Calculations on PbBi (C2/m) with TPSS (remark: doubtful: it includes the strain energy of another functional's geometry) yield an E_form of 0.12 eV/atom. With PET-OMat-S (machine-learned potential), we obtain for ordered In0.5Ga0.5P (Pmmn) an E_form of -0.03 eV/atom. Calculations on PtCo3Ge4 (Pm) with PET-OMat-S (machine-learned potential) yield an E_form of -0.28 eV/atom. With DFT-PBE, we obtain for WCoAl2 (P4/mmm) an E_form of -0.25 eV/atom. Calculations on Mo4S3Te5 (Pm) with r²SCAN+D3(BJ) yield an E_form of -0.47 eV/atom. Calculations on AgCdVO4 (Pnma) with PBE+U yield an E_form of -1.70 eV/atom. Calculations on Rb2Cs2PI (R-3m) with DFT-PBE yield an E_form of -0.67 eV/atom. With DFT-PBEsol, we obtain for ordered AlP0.25As0.5Sb0.25 (Amm2) (remark: doubtful: it includes the strain energy of another functional's geometry) an E_form of -0.34 eV/atom. Calculations on ordered Hf0.25Zr0.75Si (Pm) with DFT (LDA) yield an E_form of -1.01 eV/atom. With DFT-r2SCAN, we obtain for CdMnTe2 (R3m) (remark: not the ground state; doubtful: it includes the strain energy of another functional's geometry) an E_form of -0.57 eV/atom. Calculations on TaWMoN3 (R3) with PET-MAD-S 1.6 (machine-learned potential) yield an E_form of -0.65 eV/atom. With r²SCAN+rVV10, we obtain for Ni3Cu3Al2 (Pmm2) (remark: doubtful: it includes the strain energy of another functional's geometry) an E_form of -0.31 eV/atom.